First-principles data

When an O atom (bonded to 1 In, 2 Ga and 1 Zn at 1.87 to 2.33 Å) in amorphous InGaZnO4 of low density (4.75 g/cm³) (defect-free, quenched sample 1) is calculated with r2SCAN (remark: such values missed their lab check; a learned potential made the glass), the ¹⁷O quadrupole coupling constant (C_Q) is -3.09 MHz and the asymmetry parameter of the nuclear quadrupole interaction is 0.83.